DFT results

When a neutral Sb vacancy (VSb) (next to 1 Al and 3 In) in In6AlP5Sb2 (R3m) (42-atom cell) is calculated with Hartree-Fock, the largest on-site spin moment is 0.229 Bohr magnetons. When K5Na3O4 (Imm2) is calculated with PBEsol, the ΔE_f is -1.1 eV atom⁻¹. We ran PBEsol on Sc4ZrCu5 (P4/mmm) and found that its wavenumber of the lowest-lying optical phonon at the Brillouin zone centre (negative if imaginary) is 58.68 cm⁻¹. When As incorporated on the N sublattice (AsN) (site 3 of 7) in Y2Sc3In2N7 (R3m) (1 in 21) is calculated with DSH, the calculated widest band gap in the vicinity of the Fermi level is 1.316 eV and the calculated highest occupied to lowest unoccupied eigenvalue gap is 1.316 eV. When a neutral Mn vacancy (VMn) (next to 2 Fe and 10 Mn) in Mn7Fe (Fm-3m) (32-atom cell, Fe-rich) is calculated with PBEsol (remark: doubtful: the cells may be in different spin or electronic states, so their differences needn't come from the stated change), the ΔE_f is 2.4 eV. We ran SevenNet-0 (machine-learned potential) on the (001) surface plane of zinc tungstate (P21/c) (10.3 Å film) and found that its surface energy is 0.8 J/m². We ran r2SCAN+rVV10 on a neutral S-on-Ni antisite defect (SNi) (site 2 of 2) in Cs2Ni3S4 (Fmmm) (36-atom cell, from the pure elements) and found that its ΔE_f is 2.2 eV. We ran HSE06 on a neutral native O interstitial (O_i) in K3BiO4 (P-1) (32-atom cell) and found that its largest displacement of a host atom is 1.072 Å.